Simulation summary

- reduced-density amorphous InGaZnO4 (ρ = 5.24 g cm⁻³), Ga atom (bonded to 4 O; 3.94 Å from the defect) (the lower in coupling of 2 such) at interstitial H (charge +1; as a hydroxyl; nearest metals Zn at 2.7 Å, Zn at 2.7 Å, Zn at 2.7 Å, Zn at 3.5 Å and In at 3.8 Å): r2SCAN (remark: such values missed their lab check; a learned potential made the glass) ⁷¹Ga quadrupolar coupling constant C_Q -30.2 MHz, EFG asymmetry parameter η 0.48